tetragonal arsenic pentafluoride (I4/m, tetragonal), (1 3 0) face; r2SCAN+rVV10; γ_surf 0.14 J/m2
monoclinic BeB2O4 (Pc, monoclinic), (0 1 0) face; r2SCAN meta-GGA; γ_surf 1.40 J/m2
orthorhombic Nb2V10Au3Hg (Pmmm, orthorhombic), (2 0 1) face; DFT (PBEsol); γ_surf 2.30 J/m2
orthorhombic CaBe(CO3)2 (C222_1, orthorhombic), (0 1 2) face; r2SCAN meta-GGA (remark: perhaps lowered by a distortion); γ_surf 0.53 J/m2
perovskite barium zirconium sulfide (Pnma, orthorhombic), (0 0 1) face; r2SCAN+rVV10; γ_surf 0.76 J/m2
Tl4Sb4TeS7 (P1), (01-2) surface; r2SCAN+rVV10; γ_surf 0.27 J/m2
tetragonal CsLi2As (I4_1/amd, tetragonal), (1 0 1) face; r2SCAN meta-GGA (remark: perhaps lowered by a distortion); γ_surf 0.26 J/m2
tetragonal Y2NF3 (P4_2/mcm, tetragonal), (2 1 2) face; r2SCAN meta-GGA; γ_surf 0.87 J/m2